When t-Hf0.5Zr0.5O2:Zn (P42/nmc) with 3.12% Zn on the cation sublattice and 1.56% charge-compensating V_O on the O sublattice (epitaxially strained to the (001) plane of the polar phase at -2% biaxial strain, in its own lowest-energy orientation, single Zr16Hf15ZnO63 SQS) is calculated with r2SCAN+rVV10, the mean Born effective charge of Zn is 2.33 e, the mean Born effective charge of Hf is 5.27 e, the mean Born effective charge of Zr is 5.38 e and the mean Born effective charge of O is -2.66 e. When t-ZrO2:Zn (P42/nmc) with 3.12% Zn on the cation sublattice and 1.56% charge-compensating V_O on the O sublattice (epitaxially strained to the (001) plane of the polar phase at -2% biaxial strain, in its own lowest-energy orientation, single Zr31ZnO63 SQS) is calculated with r2SCAN+rVV10, the mean Born effective charge of Zn is 2.36 e, the mean Born effective charge of Zr is 5.42 e and the mean Born effective charge of O is -2.70 e. We ran r2SCAN+rVV10 on t-Hf0.5Zr0.5O2:Zn (P42/nmc) with 3.12% Zn on the cation sublattice and 1.56% charge-compensating V_O on the O sublattice (relaxed lattice parameters and positions (zero stress), one Zr16Hf15ZnO63 SQS, no configurational averaging) and found that its mean Born effective charge of Zn is 2.32 e, its mean Born effective charge of Hf is 5.27 e, its mean Born effective charge of Zr is 5.38 e and its mean Born effective charge of O is -2.66 e. We ran r2SCAN+rVV10 on wurtzite ZnO with 25% Ca on the cation sublattice ((0001) film, εxx = εyy = -1%, single SQS cell (Zn36Ca12O48)) and found that its mean Born effective charge of Zn (perpendicular to c) is 2.03 e, its mean Born effective charge of Zn (along c) is 2.06 e, its mean Born effective charge of Ca (perpendicular to c) is 2.26 e, its mean Born effective charge of Ca (along c) is 2.34 e, its mean Born effective charge of O (perpendicular to c) is -2.09 e and its mean Born effective charge of O (along c) is -2.13 e.